Calculated properties

crystal, space group, system, method, remark, result
TiCl2 (titanium dichloride), -, 2D sheet, LDA+SOC, -, electronic DOS in a window of about ±0.2 eV centered on the Fermi energy 0.708 states/eV per atom
HfNb2Si6, C222, -, LAK, -, electronic DOS in a window of about ±0.2 eV centered on the Fermi energy 0.209 states/eV per atom
MnSnSe3, R3, spin-paired calculation, DFT-r2SCAN, -, electronic DOS in a window of about ±0.2 eV centered on the Fermi energy 0.462 states/eV per atom
CrNi3, R-3m, -, DFT-PBE, -, electronic DOS in a window of about ±0.2 eV centered on the Fermi energy 1.531 states/eV per atom; average vF 2.394 10⁵ m/s; electron spin polarization in an energy window around EF -24.66 %; maximum spin magnetic moment on a single atom 0.380 μB
SrAg4PSb, R3m, -1% (0001) biaxial strain, DFT-PBEsol, -, electronic DOS in a window of about ±0.2 eV centered on the Fermi energy 0.175 states/eV per atom; strain energy Es 2.325 meV/atom; direction-averaged in-plane stress σip (positive for tension) -1.758 GPa
AuZnH2, P4/mmm, -, SCAN, -, electronic DOS in a window of about ±0.2 eV centered on the Fermi energy 0.128 states/eV per atom
Cd4S2SeTe, Pm, -, r²SCAN+rVV10, -, electronic DOS in a window of about ±0.2 eV centered on the Fermi energy 0.091 states/eV per atom
ScAg2, I4/mmm, -, DFT-PBE, -, electronic DOS in a window of about ±0.2 eV centered on the Fermi energy 0.425 states/eV per atom; average vF 4.954 10⁵ m/s
WN (tungsten mononitride), C2/m, -, DFT-PBEsol, -, electronic DOS in a window of about ±0.2 eV centered on the Fermi energy 0.200 states/eV per atom; average vF 6.153 10⁵ m/s; energy relative to the NiAs-type phase 133.2 meV/atom
HfN, Fm-3m, on the lattice of TiN, RPBE, -, electronic DOS in a window of about ±0.2 eV centered on the Fermi energy 0.245 states/eV per atom; average vF 12.81 10⁵ m/s
GeSb2Te4 (GST124), R-3m, under uniaxial strain of -0.75% in the [1-100] direction, DFT (LDA), -, electronic DOS in a window of about ±0.2 eV centered on the Fermi energy 0.330 states/eV per atom; strain energy Es 0.213 meV/atom; longitudinal stress in uniaxial tension (+) or compression (−) -0.326 GPa
Re2Se3Te, P3m1, -, PBE+D3(BJ), -, electronic DOS in a window of about ±0.2 eV centered on the Fermi energy 0.788 states/eV per atom; electron spin polarization in an energy window around EF 17.71 %; maximum spin magnetic moment on a single atom 0.299 μB
TaNbRe2, C2/m, -, DFT-PBEsol, -, electronic DOS in a window of about ±0.2 eV centered on the Fermi energy 0.556 states/eV per atom; average vF 6.519 10⁵ m/s
La2CdPb, Amm2, -, DFT-r2SCAN, "doubtful: the average over energy may be far from the value at the Fermi level itself, and can even change the other way", electronic DOS in a window of about ±0.2 eV centered on the Fermi energy 1.193 states/eV per atom
WMo, R-3m, -, RPBE, -, electronic DOS in a window of about ±0.2 eV centered on the Fermi energy 0.799 states/eV per atom; energy relative to the P4/mmm phase 401.8 meV/atom
PdNiTe4, P2/m, -3% biaxial strain in the (001) plane, vdW-DF-C09, -, electronic DOS in a window of about ±0.2 eV centered on the Fermi energy 0.495 states/eV per atom; strain energy Es 13.97 meV/atom; direction-averaged in-plane stress σip (positive for tension) -3.352 GPa